Simulation summary

Task: estimate the WC result for YGaN2 [I4_1/amd].
Answer: directionally averaged hole effective mass (harmonic mean) 0.513 m₀

Q: What does PBEsol give for Mg2Be2TeSe3 [R3m]?
A: The directionally averaged hole effective mass (harmonic mean) is 0.415 m₀, the G_Hill is 22.46 GPa, the Hill-averaged Young's modulus is 59.07 GPa, the C11 is 83.18 GPa and the C12 is 33.66 GPa.

Task: estimate the PBEsol result for chalcopyrite MgSiP2 [I-42d] (-1.6% uniaxial strain along [001]).
Answer: directionally averaged hole effective mass (harmonic mean) 0.336 m₀, strain energy E_s 0.494 meV/atom and tension-positive uniaxial stress -0.454 GPa

Task: estimate the revTPSS result for Al3As2Sb [C222].
Answer: directionally averaged hole effective mass (harmonic mean) 0.234 m₀

Task: estimate the PBE+D3(BJ) result for Si5GeN8 [Cc] (+4.5% shear strain between [001] and [010]) (remark: doubtful).
Answer: directionally averaged hole effective mass (harmonic mean) 1.417 m₀

Q: What does PBE give for SiSe2 (silicon diselenide) [I-42d] (remark: doubtful)?
A: The directionally averaged hole effective mass (harmonic mean) is 1.046 m₀.

Q: What does r2SCAN give for Pb2AlNbO6 [Pmm2]?
A: The directionally averaged hole effective mass (harmonic mean) is 0.514 m₀.

Q: What does rev-vdW-DF2 give for ZnSn3O4 [P4mm] (at 1 GPa)?
A: The directionally averaged hole effective mass (harmonic mean) is 0.953 m₀.

Task: estimate the PBE result for Pb2HfTiO6 [P4/mmm].
Answer: directionally averaged hole effective mass (harmonic mean) 0.465 m₀

Task: estimate the PBEsol result for SnZnSi2O6 [C2/c] (+2.25% biaxial strain in the (100) plane, other dimensions held) (remark: doubtful).
Answer: directionally averaged hole effective mass (harmonic mean) 7.563 m₀

Task: estimate the PBE result for InGa2Al2P5 [R3m] (+1.5% biaxial strain in the (11-20) plane).
Answer: directionally averaged hole effective mass (harmonic mean) 0.282 m₀, strain energy E_s 5.133 meV/atom and mean in-plane stress σ_∥ (positive = tensile) 2.388 GPa

Task: estimate the PBEsol result for K3LaI6 [Fm-3m] (on the lattice of K3LaBr6) (remark: doubtful).
Answer: directionally averaged hole effective mass (harmonic mean) 0.977 m₀

Q: What does WC give for rutile hafnium oxide?
A: The directionally averaged hole effective mass (harmonic mean) is 2.096 m₀.

Q: What does PBEsol give for Zn5S3Se2 [R3m] (at 1 GPa)?
A: The directionally averaged hole effective mass (harmonic mean) is 0.329 m₀.

Task: estimate the PBEsol result for RbLiTa2O6 [Pmm2] (-1% uniaxial strain along [100]) (remark: doubtful).
Answer: directionally averaged hole effective mass (harmonic mean) 1.700 m₀

Task: estimate the rSCAN result for Na2Be3S4 [P-6m2] (-1.2% biaxial strain in the (0001) plane) (remark: doubtful).
Answer: directionally averaged hole effective mass (harmonic mean) 0.704 m₀

Q: What does r2SCAN+D3(BJ) give for Al3B3N5P [P3m1]?
A: The directionally averaged hole effective mass (harmonic mean) is 0.281 m₀.

Q: What does r2SCAN+D3(BJ) give for MoSeS (molybdenum sulfide selenide) [P-3m1]?
A: The directionally averaged hole effective mass (harmonic mean) is 0.790 m₀.

Q: What does SCAN give for Sc2GaAlO6 [P-6m2] (-1.5% uniaxial strain along [1-100])?
A: The directionally averaged hole effective mass (harmonic mean) is 1.204 m₀.

Task: estimate the GLLB-SC result for Sn3Ge3N8 [R-3m] (+2.25% biaxial strain in the (0001) plane) (remark: doubtful).
Answer: directionally averaged hole effective mass (harmonic mean) 1.262 m₀

Task: estimate the r2SCAN result for LiBiHf2O6 [Fm-3m] (remark: doubtful).
Answer: directionally averaged hole effective mass (harmonic mean) 1.677 m₀

Task: estimate the LDA result for MoSTe [R3m] (at 1 GPa) (remark: doubtful: the gap is so narrow that the bands may be inverted).
Answer: directionally averaged hole effective mass (harmonic mean) 0.733 m₀

Task: estimate the rev-vdW-DF2 result for In4Se3S [P3m1] (remark: doubtful: the gap is so narrow that the bands may be inverted).
Answer: directionally averaged hole effective mass (harmonic mean) 0.092 m₀

Task: estimate the PBE result for Sc5AlN6 [P31m].
Answer: directionally averaged hole effective mass (harmonic mean) 0.385 m₀